DFT results

CuAu$_{3}$Ag$_{2}$In$_{4}$Sn$_{2}$ (space group Fmm2) by PET-OMAD-S (machine-learned potential) => heat of formation -0.09 eV/atom
Sr3La4O9 (space group R3) by WC (remark: doubtful: it includes the strain energy of another functional's geometry) => heat of formation -3.23 eV/atom
CrInSe$_{3}$ (space group Cmc2$_{1}$) by MS-B86bl (remark: doubtful: it includes the strain energy of another functional's geometry) => heat of formation -0.52 eV/atom
La2RhAs2 (space group P63/mmc) by rev-vdW-DF2 (remark: doubtful: it includes the strain energy of another functional's geometry) => heat of formation -1.25 eV/atom
LaY2B6 (space group R-3m) by PBEsol => heat of formation -0.46 eV/atom
TaNb$_{4}$CN$_{4}$ (space group I4mm) by HSE06 (remark: doubtful: it includes the strain energy of another functional's geometry) => heat of formation -0.98 eV/atom
In$_{6}$GaAs$_{2}$Sb$_{5}$ (space group R3m) by r²SCAN => heat of formation -0.24 eV/atom
Ta$_{4}$W$_{3}$ (space group Cm) by PBEsol => heat of formation -0.08 eV/atom
Pt$_{8}$Sn (space group I4/mmm) by r²SCAN => heat of formation -0.17 eV/atom
KNa$_{2}$YBrCl$_{5}$ (space group P1) by PBEsol => heat of formation -2.07 eV/atom
Pt$_{2}$Se$_{3}$Te (space group C2/m) by MS-PBEl (remark: doubtful: it includes the strain energy of another functional's geometry) => heat of formation -0.34 eV/atom
ZrAg$_{2}$In (space group P4mm) by r2SCAN+D3(BJ)-ATM => heat of formation -0.12 eV/atom